DFT results

Compound & Symmetry & System & Theory & Result \\
\hline
rhombohedral KNbO3 & R3m & element: O & harmonic phonons in HSE06 (as a correction to r2SCAN's) & per-axis RMS thermal displacement of O atoms at 0 K from HSE06 0.0571 angstrom; per-axis RMS thermal displacement of O atoms at 298 K from HSE06 0.082 angstrom \\
Rb6PtGe2O2S6 & P-1 & - & rev-vdW-DF2 & density 4.00 g/cc \\
HfSn2S4 & #55 & - & TASK & calculated TASK band gap indirectness (E_dir − Eg) 0.00 eV \\
P-AuBr & - & - & HSEsol & calculated band gap 2.70 eV \\
IrPdIn2 & #225 & gap: HSE06 & Meep, on r2SCAN & mask's best-focus shift between two pitches 5.4 nm; dense-line contrast of the mask 96.6 % \\
Sc3Hf4N8 & #12 & - & DFT (r2SCAN) & formation energy from the elements -1.96 eV per atom \\
ordered CdTe0.75S0.25 & #160 & - & hybrid DFT (HSE06) & calculated direct band gap 1.06 eV \\
SiAs2O7 & #176 & - & a calculation of effective masses (r2SCAN on HSE06's structure, without spin-orbit coupling) & electron DOS mass 0.55 m0; hole density-of-states effective mass 6.72 m0; mean hole effective mass mh* 4.20 m0; closest approach in energy of the next band to the lowest conduction band in the vicinity of the CBM 0.83 eV; m*e along the lightest axis 0.47 m0; electron effective mass in the heaviest direction 0.61 m0 \\
GaCrF6 & R32 & - & Boltzmann equation in the hybrid HSE06 & proportion of lattice thermal conductivity due to interband phonon tunnelling at 300 K (Boltzmann transport, HSE06) 9.50 %; HSE06-BTE average phonon linewidth normalized by frequency at 300 K 1.91 % \\
Cs2BeTiO4 & F-43m & - & PBE0 & calculated band gap 6.90 eV \\
Lu5TiPt6 & Amm2 & - & DFT (r2SCAN) & bulk elastic modulus 130 GPa \\
C12H14BN & #1 & - & G0W0 with the Bethe-Salpeter equation (from r2SCAN) & calculated optical energy gap from BSE on top of G0W0 2.43 eV; lowest direct excitonic transition energy from G₀W₀ and the Bethe–Salpeter equation 2.44 eV; calculated exciton binding energy included in the optical gap 1.03 eV \\